According to r2SCAN+rVV10 with HSE06 band edges + a hydrogenic model with r2SCAN's band mass, Cu_i in rhombohedral Bi2Se3 [R-3m] (under the most favourable growth conditions for the dopant, Δμ_Cu = 0 eV relative to the elemental phase) (remark: a lower state may be missing; not checked against measurements) has a defect formation energy of the 0 charge state for E_F at the valence band edge of 0.59 eV.
At the r²SCAN level, an H atom (of a hydroxyl; nearest O at 0.970 and 2.29 Å; its O has In at 2.21 Å (which has 5 O), In at 2.24 Å (6 O), In at 2.25 Å (6 O)) at an O vacancy holding two H (charge +2; as one H on metal and a hydroxyl; the missing O was bonded to 3 In and 1 Ga; nearest metals In at 2.1 Å, Ga at 2.2 Å, In at 2.2 Å, In at 2.5 Å and In at 3.4 Å) in amorphous In-Ga mixed oxide with a molar In-to-Ga ratio of 3:1 (remark: such values missed their lab check, which had only other elements; a learned potential made the glass) shows a ²H quadrupolar coupling constant (C_Q) of 0.289 MHz and an EFG asymmetry parameter η of 0.03.
At the RPBE level, Mg at the coincidence boundary between Ru (0001) and trigonal α-quartz SiO2 (0001) terminated by O (1 solute per 0.82 nm², 13:4 surface unit cell match, twist angle 13.9°, SiO2 strain -0.9% and -0.9%) (remark: not checked against measurements; an idealized interface, with no sites tried inside the SiO2; a lower, rearranged form isn't counted) shows a solute binding energy at the most stable site relative to a substitutional site in bulk Ru, negative if bound of -3.13 eV.
According to ωB97X-D3(BJ), the transition state of the gas-phase abstraction Ru(Me-amd)2(CO)2 + CH3 → Ru(CH3NC(CH2)NCH3)(Me-amd)(CO)2 + CH4 (doublet path; Me-amd: N,N'-dimethylacetamidinate) has a magnitude of the imaginary vibrational frequency of 1734 cm⁻¹, a Hirshfeld fragment charge (first reactant) of -0.01 e and a sum of atomic spin populations over the first reactant of 0.47.
At the G0W0@ωB97X-D3(BJ)//ωB97X-D3(BJ) level, gaseous InCl2(hmds) (name: (bis(trimethylsilyl)amido)dichloroindium) shows a vertical ionization energy from occupied level 1 (counted from the HOMO, degenerate levels as one) of 9.3 eV.
At the HSE06 level, an O vacancy near the interface of amorphous SiO2 on β-Ga2O3(010) (4.3 Å into the amorphous SiO2 from interface 1, at a site bonded to 2 Si) (remark: one site in one model) shows a total spin moment in charge state +2 of 0.00 μ_B and a minimum Si–Si distance across the vacancy (q = +2) of 4.77 angstrom.
According to PBEsol on rescaled r2SCAN geometries, a free-standing (110) nanofilm (thickness 0.78 nm) of TaN [Fm-3m] (conduction along [1-10] at 300 K, 5 atomic planes thick) (remark: not checked against measurements) has a ballistic conductance per unit width of 7.74 G₀/nm, a ballistic Landauer conductance per cross-sectional area G/A of 0.775 ×10¹⁵ S/m², a ballistic conductance per unit area normalised by its bulk value of 0.465, a conductivity relative to bulk at the same constant relaxation time of 0.210 and a relative contribution of the majority spin channel to the total ballistic conductance of 56 %.
At the DD-PBE0 on HSE06 geometries level, the Cl_C–Al_Si complex in 4H-SiC (4H polytype, charge -1, spin 1/2, on the hexagonal site of C and the quasi-cubic site of Si, about C1 symmetry, nucleus: Si with 4 C at 1.88 to 1.90 Å and 1 Si at 2.63 Å, 2.63 Å from the atom with the most spin) shows a Voronoi atomic spin population ρ of 0.057 electrons.
According to ωB97M-V/C-PCM//B3LYP-D4, the aqueous cleavage of the Si-O bond of Si(C(CH3)3)(CH3)2-OSiH3 (a cluster model of a silylated oxide or low-k film) by water (in neat water with 3 additional explicit waters, direct route without adduct formation) (remark: this method missed its lab check; the change with temperature is unreliable) has a log10 of the reaction rate per bond in 1/s from the Eyring equation for pure water at 80 °C of -14.1 and a log10 of the reaction rate per bond in 1/s from the Eyring equation for pure water at 160 °C of -10.7.
According to rev-vdW-DF2, Ir(cyclo[C(CH2)CHCHCHCH]) adsorbed on Ir(100) (remark: an adsorbate's ring lies on the surface, and has nearly left its metal) has a net QTAIM charge on the adsorbate of -0.18 e, a work-function difference between the surface with and without the adsorbate, one adsorbate per 1.19 nm² of -1.10 eV and a highest harmonic vibrational frequency of the adsorbate of 3105 cm⁻¹.
At the r²SCAN level, a free-standing (110) nanofilm (thickness 1.25 nm) of OsSi [Pm-3m] (conduction along [001] at 300 K, 6 atomic planes thick) (remark: not checked against measurements) shows a ballistic conductance per unit width of 11.2 G₀/nm, a ballistic Landauer conductance per cross-sectional area G/A of 0.695 ×10¹⁵ S/m², a ballistic conductance per unit area normalised by its bulk value of 1.60 and a conductivity relative to bulk at the same constant relaxation time of 0.990.
According to r²SCAN, the F_O–Al_Ge complex in rutile GeO2 [P42/mnm] (charge state 0) (remark: such values missed their lab check) has an O 1s binding-energy shift from the defect-free crystal in the initial-state approximation (average of 4 atoms 2.9 Å from the defect center) of 0.15 eV, an O 1s binding-energy shift from the defect-free crystal in the initial-state approximation (average of 2 atoms 3.5 Å from the defect center) of 0.21 eV, an initial-state Ge 2p BE shift vs. pristine bulk (one atom, 3.6 Å from defect center) of -0.20 eV and an initial-state O 1s BE shift vs. pristine bulk (one atom, 4.6 Å from defect center) of 0.31 eV.
At the r2SCAN ΔSCF on r2SCAN+rVV10 geometries level, an O atom (in CHO2; bonded to C, and to La of the surface; accepting 3 H bonds from O) of reacted HCOOH (split into CHO2 (on La) and H (on O)) on hydroxylated hexagonal La2O3(0001), with 10.0 OH per nm² (coverage 0.83 per nm²) (remark: its lab check passed, but had no case like this; one of several forms of this termination; the surface is metastable, as it has a lower form; other products may be lower; a little less sure, as it converged slowly) shows a binding energy E_b of the oxygen 1s level with respect to the vacuum level of the surface without adsorbates (calibrated to one measured line) of 535.17 eV.
According to ωB97M-V//ωB97X-D3(BJ), gaseous Ni(OH)(iPr-amd) (name: (N,N'-diisopropylacetamidinato)(hydroxo)nickel) (remark: not checked against measurements; the double hybrid and the other functionals disagree) has an electron affinity at the fixed neutral geometry of 0.52 eV.
According to LAK on r2SCAN geometries, an O atom (bonded to 4 In at 2.10 to 2.23 Å) in amorphous In-Ga-Zn oxide (In:Ga:Zn = 1:2:1) (defect-free, quenched sample 5) (remark: such values missed their lab check; a learned potential made the glass) has a ¹⁷O NMR quadrupolar coupling parameter C_Q of -2.22 MHz.
At the LAK on r2SCAN geometries level, an O atom (bonded to 2 Ga and 1 Zn; 2.85 Å from the defect) at interstitial H (charge +1; as a hydroxyl; nearest metals Zn at 2.4 Å, Ga at 2.7 Å, Zn at 2.8 Å, Ga at 2.8 Å and Zn at 2.9 Å) in amorphous InGaZnO4 with a low mass density of 5.53 g cm⁻³ (remark: such values missed their lab check; a learned potential made the glass) shows a ¹⁷O NMR quadrupolar coupling parameter C_Q of 5.35 MHz.
According to DD-PBE0 on r2SCAN geometries, an isolated Sn atom dissolved interstitially in an amorphous Si-rich SiN:H dielectric (H atomic fraction 13%) (charge 0 e, most stable site in each amorphous cell, cell-averaged) (remark: not checked against measurements; the glass is a bond-switching model) has a formation energy with μ_Sn set to the energy of an isolated Sn atom of -1.33 eV.
According to r2SCAN+rVV10, the band of the symmetric Hf-N stretch of N bonded to two C and Hf (mixed with the rock of CH3 bonded to N; symmetric N-C stretch of CH3 bonded to N; one mode per cell) at the reacting site after the step O-H* + Hf(NMe2)4 → O-Hf(NMe2)3* + HNMe2 on AlN(10-10) with all Al on-top sites singly occupied by OH and all N on-top sites by H (supercell cross-section 0.9 nm²) (remark: noisy force constants; the product may have lower forms) has a harmonic frequency of 531 cm⁻¹ and a harmonic wavenumber after deuteration (H → D) of 467 cm⁻¹.
According to dielectric-dependent range-separated hybrid r2SCAN, interstitial Fe inside the layer in free-standing monolayer InSe (remark: the defect holds the carrier little better than the perfect sheet does; its charges may be different centres; a charge is only barely stable; such values missed their lab check) has a (2+/+) defect level above the top of the valence band of 0.37 eV, a (2+/+) defect level below the bottom of the conduction band of 2.81 eV and a CTL (+2/+1) w.r.t. vacuum of -6.58 eV.
At the transition-state theory on PBEsol with r2SCAN+rVV10's prefactor level, a single Sn adatom on monolayer 1T-SnS2 (remark: the same calculation in r2SCAN+rVV10 missed its lab check on barriers) shows an adatom hop rate per path along the easy diffusion direction at 25 °C of 4.1e+06 s⁻¹, an adatom hop rate per path along the easy diffusion direction at 100 °C of 6.1e+07 s⁻¹, an adatom hop rate per path along the easy diffusion direction at 250 °C of 1.3e+09 s⁻¹ and an adatom hop rate per path along the easy diffusion direction at 400 °C of 7.5e+09 s⁻¹.
According to HSE06 on r2SCAN+rVV10 geometries, polar orthorhombic (Pca21) Hf0.25Zr0.75O2 with Ca on 6.25% of the cation sites and compensating vacancies on 3.12% of the O sites (stress-free, one quasi-random Zr23Hf7Ca2O62 cell, uniform polarization reversal with the polar and spacer layers swapping roles) (remark: not checked against measurements) has a polarisation switching barrier of 45.9 meV per formula unit.
According to optB88-vdW//rev-vdW-DF2, the decomposition of surface-bound CH3OH to surface-bound CH3O and H on Mo(110) with 7.1 coadsorbed CO per nm² (cell cross-section 1.12 nm^2) (remark: the same calculation in rev-vdW-DF2 missed its lab check on clean surfaces' barriers; the barrier may be too high, as the path starts above the reactants' lowest state; any barrier to entering the layer is left out) has an apparent activation energy relative to the gas-phase reactant of -0.74 eV.
At the r2SCAN + transition-state theory level, amorphous indium gallium zinc oxide (In:Ga:Zn = 2:1:1 in atomic ratio) with interstitial hydrogen (independent structural model 5 with 171 atoms) (remark: a learned potential made the glass; the activation energy is too high, to judge by measurements) shows a defect diffusivity at 100 °C in charge state +1, as log10(D in cm²/s) of -21.5.
According to r2SCAN+rVV10, the band of the antisymmetric N-C stretch of CH3 bonded to N (mixed with the rock of CH3 bonded to N; the lower in wavenumber of 2 such; one mode per cell) at the reacting site after the step O-H* + SiMe2(NMe2)2 → O-SiMe(NMe2)2* + CH4 on OH-terminated α-cristobalite SiO2(101) with 4.9 single Si-OH groups per nm² (supercell cross-section 1.6 nm²) (remark: not checked against measurements; the product may have lower forms) has an infrared intensity I_⊥ (per cell, field perpendicular to the surface plane) of 5.4 km/mol.
According to r²SCAN, B trapped at a vacancy in Au [Fm-3m] (B next to 5 Au) has a B LVM energy (lowest of 3 modes, fixed host) of 45 meV, an intermediate ħω of the three localized B modes in a rigid host lattice of 67 meV and a vibrational quantum hν of B in a rigid host (stiffest of three modes) of 67 meV.
At the LAK on r2SCAN geometries level, an O atom (bonded to 2 In and 1 Ga; 2.72 Å from the defect) at an O vacancy holding one H (charge +1; as H on metal; the missing O was bonded to 1 In and 2 Ga; nearest metals Ga at 1.8 Å, Ga at 1.9 Å, In at 2.1 Å, Ga at 3.0 Å and Ga at 3.3 Å) in amorphous In-Ga mixed oxide with a molar In-to-Ga ratio of 1:2 (remark: such values missed their lab check; a learned potential made the glass) shows a ¹⁷O NMR quadrupolar coupling parameter C_Q of 4.29 MHz.
According to HSE06 on r2SCAN geometries, a Ga atom (bonded to 6 O; to 5 O without the defect; 3.91 Å from the defect) at an O vacancy (charge +2; the missing O was bonded to 4 Zn; nearest metals Zn at 2.3 Å, Zn at 2.5 Å, Zn at 2.7 Å, Zn at 2.7 Å and Ga at 3.3 Å) in amorphous Ga-Zn mixed oxide with a molar Ga-to-Zn ratio of 1:1 (remark: such values missed their lab check; a learned potential made the glass) has a ⁷¹Ga NMR quadrupolar coupling parameter C_Q of -28.1 MHz.
At the r²SCAN level, Ta segregated at the Σ7 (321)[-111] symmetric tilt grain boundary in fcc Cu (Cu substitutional site, 1.1 Å off the boundary plane, 1 solute/0.96 nm²) (remark: this method missed its lab check) shows a solute segregation energy, referenced to a substitutional site in bulk Cu (negative values favour segregation) of -0.38 eV.
According to PBEsol ΔSCF on r2SCAN+rVV10 geometries, a surface Al atom (bonded to 3 O, and to N of the adsorbate; 0.3 Å above the adsorbate-free surface's top heavy atom) beside intact adsorbed HNEtMe on clean α-Al2O3(0001) surface (surface coverage 0.73 nm⁻²) has a ΔBE(Al 2p3/2) vs. the substrate peak of -0.36 eV.
At the rev-vdW-DF2 level, an ordered monolayer of the carboxylic acid C7H6O2 (R-COOH → RCOO* + ½ H2, R = phenyl) on bare Re(0001) surface (molecular coverage 3.81 nm⁻², 2 per periodic cell) (remark: this kind of calculation missed its lab check; such changes were mostly too negative; a ring has leant over, and binds through its carbons) shows a work function shift ΔΦ on coating of -1.51 eV.
According to r2SCAN ΔSCF on r2SCAN+rVV10 geometries, a Ta atom (in C6H18N3Ta; bonded to 3 N, and to 2 O of the surface) of the adsorbed product of the step O-H* + O-Ta(NMe2)4* → (O)2Ta(NMe2)3* + HNMe2 (earlier: Ta(NMe2)5 binds at O-H and loses NMe2 as HNMe2) on amorphous Ta2O5 bearing 4.7 OH groups per square nanometer (surface coverage 0.79 nm⁻²) (remark: its lab check passed, but had no case like this; one small patch, and a learned potential made the glass; the surface is metastable, as it has a lower form; its calibration, in a metal, may not carry over; the product may have lower forms; less sure for a transition metal in a compound) has a binding energy E_b of the tantalum 4f7/2 level with respect to the vacuum level of the surface without adsorbates (calibrated to one measured line) of 30.28 eV.
At the PBE0-D3(BJ)/SMD//B3LYP-D4 with 12 explicit outer waters level, the solution-phase reaction C6H5NO2 + [TiO(OH)4]²⁻ → H2O + [TiO(C6H4NO2)(OH)3]²⁻ (solvent: water) (ligand, in any protonation state: picolinate) (remark: not checked against measurements, and ωB97M-V/SMD's mean absolute error on binding constants is 2.5 log units) shows a decadic logarithm of K_eq at 25 °C of 6.0.